ωB97X-D3(BJ) predicts that gaseous InH3(OH2)⁺ (doublet, in loosely held pieces, cation of: aquatrihydridoindium) has an In Hirshfeld charge of 0.71 e and a Hirshfeld ρ$_s$(In) of 0.16.
ωB97X-D3(BJ) predicts that gaseous In(NMe2)2 (name: bis(dimethylamido)indium) has an In Hirshfeld charge of 0.41 e, a sum of Hirshfeld atomic charges within each NMe2 ligand of -0.20 e, a Hirshfeld ρ$_s$(In) of 0.61 and a Hirshfeld (stockholder) spin population of each dimethylamido moiety of 0.20.
ωB97X-D3(BJ) predicts that gaseous InMe2(CF3)⁺ (doublet, cation of: dimethyl(trifluoromethyl)indium) has an In Hirshfeld charge of 0.81 e, a Hirshfeld partial charge on each Me ligand of 0.00 e, a Hirshfeld charge on the CF₃ group of 0.18 e, a Hirshfeld ρ$_s$(In) of 0.09, an unpaired spin population on each methyl ligand from Hirshfeld analysis of 0.02 and a Hirshfeld spin population on the CF3 ligand of 0.87.
ωB97X-D3(BJ) gives gaseous In(OiPr)2⁻ (singlet, anion of: diisopropoxoindium) an In Hirshfeld charge of 0.07 e, a least positive Hirshfeld charge on one isopropoxo ligand of -0.56 e and a most positive Hirshfeld charge on one isopropoxo ligand of -0.51 e.
ωB97X-D3(BJ) predicts that gaseous In(SH)⁺ (doublet, cation of: (sulfanyl)indium) has an In Hirshfeld charge of 0.86 e, a total Hirshfeld charge of the mercapto group of 0.14 e, a Hirshfeld ρ$_s$(In) of 0.50 and a Hirshfeld spin population on the sulfanyl ligand of 0.50.
ωB97X-D3(BJ) gives gaseous InH2Et (name: ethyldihydridoindium) an In Hirshfeld charge of 0.49 e, a Hirshfeld atomic charge of each terminal H bound to the In centre of -0.16 e and a Hirshfeld charge on the ethyl group of -0.18 e.
ωB97X-D3(BJ) predicts that gaseous InClI (name: chloroiodoindium) has an In Hirshfeld charge of 0.43 e, a Cl Hirshfeld charge of -0.28 e, an I Hirshfeld charge of -0.16 e, a Hirshfeld ρ$_s$(In) of 0.62, a Hirshfeld ρ$_s$(Cl) of 0.14 and a Hirshfeld ρ$_s$(I) of 0.24.
ωB97X-D3(BJ) gives gaseous InH2Ph (name: dihydrido(phenyl)indium) an In Hirshfeld charge of 0.48 e, a Hirshfeld atomic charge of each terminal H bound to the In centre of -0.15 e and a Hirshfeld charge on the phenyl ligand of -0.18 e.
ωB97X-D3(BJ) gives gaseous InH3(PH3)⁺ (doublet, in loosely held pieces, cation of: trihydrido(phosphine)indium) an In Hirshfeld charge of 0.56 e and a Hirshfeld ρ$_s$(In) of 0.70.
ωB97X-D3(BJ) predicts that gaseous InMe2I⁻ (doublet, anion of: iododimethylindium) has an In Hirshfeld charge of 0.12 e, a Hirshfeld partial charge on each Me ligand of -0.33 e, an I Hirshfeld charge of -0.47 e, a Hirshfeld ρ$_s$(In) of 0.70, an unpaired spin population on each methyl ligand from Hirshfeld analysis of 0.11 and a Hirshfeld ρ$_s$(I) of 0.07.
ωB97X-D3(BJ) gives gaseous InMe3(OH2)⁻ (doublet, in loosely held pieces, anion of: aquatrimethylindium) an In Hirshfeld charge of 0.17 e and a Hirshfeld ρ$_s$(In) of 0.63.
ωB97X-D3(BJ) predicts that gaseous InH3(PMe3) (name: trihydrido(trimethylphosphine)indium) has an In Hirshfeld charge of 0.18 e, a Hirshfeld atomic charge of each terminal H bound to the In centre of -0.18 e and a Hirshfeld charge on the trimethylphosphine ligand of 0.35 e.
ωB97X-D3(BJ) gives gaseous InMe2I⁺ (doublet, cation of: iododimethylindium) an In Hirshfeld charge of 0.73 e, a Hirshfeld partial charge on each Me ligand of -0.04 e, an I Hirshfeld charge of 0.34 e, a Hirshfeld ρ$_s$(In) of 0.01, an unpaired spin population on each methyl ligand from Hirshfeld analysis of 0.01 and a Hirshfeld ρ$_s$(I) of 0.96.
ωB97X-D3(BJ) predicts that gaseous InH(NH2)2 (name: diamidohydridoindium) has an In Hirshfeld charge of 0.60 e, a Hirshfeld charge on the terminal H atom bonded to the central In of -0.13 e and a charge on each amido ligand (Hirshfeld) of -0.24 e.
ωB97X-D3(BJ) predicts that gaseous In(vinyl)3 (name: trivinylindium) has an In Hirshfeld charge of 0.57 e and a Hirshfeld charge on each vinyl ligand of -0.19 e.
ωB97X-D3(BJ) predicts that gaseous InH3(NMe3)⁺ (doublet, in loosely held pieces, cation of: trihydrido(trimethylamine)indium) has an In Hirshfeld charge of 0.59 e and a Hirshfeld ρ$_s$(In) of 0.15.
ωB97X-D3(BJ) gives gaseous InMe(OH)⁻ (singlet, anion of: hydroxo(methyl)indium) an In Hirshfeld charge of -0.10 e, a total Hirshfeld charge of the methyl group of -0.44 e and a Hirshfeld partial charge of the OH fragment of -0.46 e.
ωB97X-D3(BJ) gives gaseous InCl2(NH3)⁻ (singlet, anion of: amminedichloroindium) an In Hirshfeld charge of 0.02 e, a Hirshfeld charge on each Cl atom of -0.52 e and a stockholder (Hirshfeld) charge on the ammine group of 0.02 e.
ωB97X-D3(BJ) gives gaseous InCl(OtBu)⁺ (singlet, cation of: (tert-butoxo)chloroindium) (remark: the ion is at best metastable) an In Hirshfeld charge of 0.97 e, a Cl Hirshfeld charge of -0.05 e and a t-butoxide ligand charge (Hirshfeld) of 0.08 e.
ωB97X-D3(BJ) predicts that gaseous InCl(NMe2)2⁺ (doublet, cation of: chlorobis(dimethylamido)indium) has an In Hirshfeld charge of 0.76 e, a Cl Hirshfeld charge of -0.17 e, a lowest net charge (Hirshfeld) on an individual dimethylamide ligand of -0.02 e, a most positive Hirshfeld (stockholder) charge on a coordinated N(CH₃)₂ group of 0.43 e, a Hirshfeld ρ$_s$(In) of 0.02 and a Hirshfeld ρ$_s$(Cl) of 0.00.
ωB97X-D3(BJ) predicts that gaseous InH2(hmds)⁻ (doublet, anion of: (bis(trimethylsilyl)amido)dihydridoindium) has an In Hirshfeld charge of 0.07 e, a Hirshfeld atomic charge of each terminal H bound to the In centre of -0.21 e, a Hirshfeld charge on the bis(trimethylsilyl)amido ligand of -0.67 e, a Hirshfeld ρ$_s$(In) of 0.73, a Hirshfeld spin population per terminal H on the central In of 0.07 and a Hirshfeld spin population on the bis(trimethylsilyl)amido ligand of 0.12.
ωB97X-D3(BJ) predicts that gaseous InBrI (name: bromoiodoindium) has an In Hirshfeld charge of 0.40 e, a Br Hirshfeld charge of -0.24 e, an I Hirshfeld charge of -0.16 e, a Hirshfeld ρ$_s$(In) of 0.60, a Hirshfeld ρ$_s$(Br) of 0.17 and a Hirshfeld ρ$_s$(I) of 0.23.
ωB97X-D3(BJ) gives gaseous InCl2(NMe2) (name: dichloro(dimethylamido)indium) an In Hirshfeld charge of 0.67 e, a Hirshfeld charge on each Cl atom of -0.25 e and a partial charge of the N(CH₃)₂ ligand by Hirshfeld partitioning of -0.16 e.
ωB97X-D3(BJ) gives gaseous InH2(SMe)⁻ (doublet, anion of: dihydrido(methanethiolato)indium) an In Hirshfeld charge of -0.10 e, a Hirshfeld atomic charge of each terminal H bound to the In centre of -0.22 e, a Hirshfeld charge on the methanethiolato ligand of -0.46 e, a Hirshfeld ρ$_s$(In) of 0.76, a Hirshfeld spin population per terminal H on the central In of 0.07 and a Hirshfeld spin population on the methanethiolato ligand of 0.10.
ωB97X-D3(BJ) predicts that gaseous InMe(Me-amd)⁻ (singlet, anion of: (N,N'-dimethylacetamidinato)(methyl)indium) has an In Hirshfeld charge of -0.08 e, a total Hirshfeld charge of the methyl group of -0.41 e and a Hirshfeld charge on the N,N'-dimethylacetamidinato ligand of -0.51 e.
ωB97X-D3(BJ) predicts that gaseous InMe2(OSiH3)⁺ (doublet, cation of: dimethyl(siloxo)indium) has an In Hirshfeld charge of 0.89 e, a min. Hirshfeld charge per Me ligand of 0.06 e, a maximum Hirshfeld charge on a single methyl ligand of 0.24 e, a Hirshfeld charge on the siloxo ligand of -0.19 e, a Hirshfeld ρ$_s$(In) of 0.12 and a minimum Hirshfeld spin population on a single methyl ligand of 0.09.
ωB97X-D3(BJ) gives gaseous InF3(NCMe) (name: (acetonitrile)trifluoroindium) an In Hirshfeld charge of 0.81 e, a Hirshfeld charge on each F atom of -0.37 e and a Hirshfeld charge on the acetonitrile ligand of 0.29 e.
ωB97X-D3(BJ) predicts that gaseous In(OAc)2⁺ (singlet, cation of: bis(acetato)indium) has an In Hirshfeld charge of 1.03 e and a Hirshfeld charge on each acetato ligand of -0.02 e.